Calculated properties

Calculations on KLaSn2O6 (P4/mmm, no. 123) (pressurized to 5 GPa) with r2SCAN yield a volume of 13 Å³ per atom.

With PBEsol, we obtain for CoNi3Ge2Si2 (Pm, no. 6) an energy of formation of -0.5 eV per atom.

Calculations on KGe3P3 (Pmc21) (+2.4% biaxial strain in the (001) plane) with LDA yield a volume of 25 Å³ per atom.

With PW91, we obtain for a sheet of ordered Sn0.5Ge0.5Se (under an in-plane biaxial strain of +1.2%) (remark: doubtful: the k-points may have missed a band edge, or a crossing of bands) an ionization potential of 5.0 eV.

Calculations on LaCoO2Se (Pmm2, no. 25) with PBEsol yield a lowest optical phonon at the zone centre (negative if imaginary) of 113.7 cm⁻¹.

With PET-OMat-S (machine-learned potential), we obtain for PbSi2C3 (P6_3mc, no. 186) an elastic constant C44 of 86.22 GPa, a Poisson's ratio (Hill average) of 0.211, a longitudinal speed of sound in a polycrystal of 6.798 km/s, a transverse speed of sound in a polycrystal of 4.112 km/s and an elastic Debye temperature of 575.7 K.

Calculations on Ta2CuAl (Pmmm) with WC yield a density of states within about 0.2 eV of the Fermi level of 0.545 states/eV per atom.

With SCAN, we obtain for ordered Zr0.5Ti0.5N (P-6m2, no. 187) (biaxially strained by +1.5% in the (0001) plane) a density of states within about 0.2 eV of the Fermi level of 0.264 states/eV per atom, an energy relative to the unstrained cell of 9.961 meV/atom and a mean in-plane stress, positive in tension of 8.914 GPa.

With SevenNet-0 (machine-learned potential), we obtain for Sn2CGe (R3m, no. 160) (biaxially strained by -1% in the (10-10) plane) a volume of 21 Å³ per atom.

Calculations on CSi2O6 (C222, no. 21) with SevenNet-0 (machine-learned potential) yield a volume of 12 Å³ per atom.

Calculations on La3GeN3O2 (Fmm2, no. 42) with revTPSS yield a calculated smallest direct gap of 2.037 eV.

With GFN1-xTB (tight binding), we obtain for Ga3ScO6 (Cm, no. 8) (under biaxial strain of -3.6% in the (001) plane, other dimensions fixed) an energy relative to the unstrained cell of 25.91 meV/atom and a mean in-plane stress, positive in tension of -11.53 GPa.

Calculations on SnTe (F-43m) with rev-vdW-DF2 yield an energy relative to the Cmcm structure of 309.0 meV/atom.

With PBEsol, we obtain for ZnS (P63mc) (+3% biaxial strain in the (0001) plane) a hole mass (harmonic mean over directions) of 0.372 m_e, an energy relative to the unstrained cell of 15.43 meV/atom and a mean in-plane stress, positive in tension of 4.347 GPa. Measurements on unstrained ZnS (phase not stated) find a hole mass of 0.58 m_e (300 K, zincblende and wurtzite not distinguished).

With LDA, we obtain for Pt3TeSe5 (P31m, no. 157) (-3% axial strain in the [11-20] direction) a density of states within about 0.2 eV of the Fermi level of 0.292 states/eV per atom.

With WC, we obtain for VNbCN (P-6m2) a volume of 12 Å³ per atom.

Calculations on K2TaNbO6 (Pm, no. 6) with PBE (remark: doubtful: it includes the strain energy of another functional's geometry) yield an energy of formation of -2.6 eV per atom.

Calculations on In6As5Sb (Pm) (+4.5% shear strain between [010] and [100]) with PBE0 (remark: doubtful: the step to a band edge, which was taken from another method's bands, may not hold here) yield a calculated smallest direct gap of 0.431 eV.

Calculations on ZrTaNb2N4 (R-3m, no. 166) (pressurized to 12 GPa) with r²SCAN+rVV10 yield a density of states within about 0.2 eV of the Fermi level of 0.360 states/eV per atom.

Calculations on WSnS4 (Cmmm, no. 65) with MACE-MPA-0 (machine-learned potential) (remark: doubtful: it relaxed to a cell whose proportions differ from the given one's by over 8%) yield a volume of 22 Å³ per atom.

Calculations on CaCu5-type LaCo5 (P6/mmm) (+1.6% biaxial strain in the (11-20) plane) with PBEsol yield a strain normal to the (11-20) plane of -2.063 %.

With r²SCAN+rVV10, we obtain for ScBiFe2O6 (R3, no. 146) (magnetic ordering: ferromagnetic) (remark: doubtful: it includes the strain energy of another functional's geometry) an energy of formation of -2.1 eV per atom.

Calculations on Ge2N2O (Imm2, no. 44) with HSE06@PBE yield a calculated band gap of 4.1 eV.

With PBEsol, we obtain for TiSi4C5 (P3m1, no. 156) a density of 3.375 g/cm³, a mean distance to the nearest neighbour of 1.901 Å, a lattice constant a of 3.112 Å, a lattice constant c of 12.92 Å and a mean distance from the Ti site to its 4 nearest neighbours of 1.998 Å.

With PBEsol, we obtain for HfZrVN3 (P3m1, no. 156) (+4.5% [11-20]/[0001] shear strain) (remark: doubtful) a calculated band gap of 0.0 eV.

Calculations on KRbCd2O3 (R-3m) (at 1 GPa) with PET-MAD-S 1.6 (machine-learned potential) yield a volume of 25 Å³ per atom.

With HSE06@PBE, we obtain for HfP2S6 (Fdd2) (-1% biaxial strain in the (001) plane) a calculated band gap of 3.4 eV.

With LDA, we obtain for ScGaN2 (R-3m) (-1.5% uniaxial strain along [11-20]) a hole mass (harmonic mean over directions) of 0.658 m_e.

With PBEsol, we obtain for cuprokalininite (CuCr2S4) a density of states within about 0.4 eV of the Fermi level of 0.386 states/eV per atom, a spin polarisation near the Fermi level of 81.28 % and a largest spin moment on one atom of 2.600 μB.

Calculations on fluorite-type CoSi2 (Fm-3m, no. 225) (biaxially strained by -1.6% in the (001) plane) with PBEsol yield a density of 5.156 g/cm³, a mean distance to the nearest neighbour of 2.293 Å, a shortest distance from Co to its first shell of neighbours of 2.293 Å, a longest distance from Co to its first shell of neighbours of 2.293 Å and a strain normal to the (001) plane of 2.155 %. In the lab, unstrained CoSi2 (cubic, Fm-3m) shows a density of 4.95 g/cm³.

With MACE-MPA-0 (machine-learned potential), we obtain for In4P2AsSb (P-4m2) a shear modulus (Hill average) of 21.40 GPa, a Young's modulus (Hill average) of 56.77 GPa, an elastic constant C11 of 89.18 GPa, an elastic constant C12 of 30.74 GPa, an elastic constant C13 of 45.64 GPa and an elastic constant C33 of 69.01 GPa.

Calculations on Mn5Si3-type Ta5Si3 with PBE (remark: doubtful: it includes the strain energy of another functional's geometry) yield an energy relative to the Fmmm structure of 113.1 meV/atom.